Computed values

With PBEsol, we obtain for Li4Co3OF8 in Cm a volume of 9.3 Å³/atom.
Calculations on orthorhombic Sr₂SnS₄ in #40 (under uniaxial strain of -2% in the [100] direction) with HSE06@PBE yield a theoretical smallest direct gap of 3.540 eV.
Calculations on rhombohedral Ag₂MgC₂O₆ in #148 with LDA (remark: doubtful) yield a hole mass (harmonic mean over directions) of 3.941 m_e.
Calculations on Fe3N4 in Fd-3m (on the lattice of Fe3O4) with PBEsol yield a magnetic moment of 0.13 μB/atom.